Simulation summary

a mean-field microkinetic model on rev-vdW-DF2 (worse than guessing on published processes) run on thermal Ir ALD on Ir(211) (Ir(hfac)(CO)2/purge/O2/purge/H2/purge), doses: 10 Pa for 2 s then 100 Pa for 10 s then 100 Pa for 10 s, with 5 s purges, hfac: hexafluoroacetylacetonate (remark: this model missed its lab check; every site acts as a step edge in the model; the precursor already loosens a ligand as it lands; the model has no sink for the precursor's carbon, so any that stays limits growth; self-limited growth; the cycles swing, perhaps falsely, and their mean is taken) finished: net number of Ir atoms deposited per unit area per cycle at 200 °C = 4.1 atoms/nm²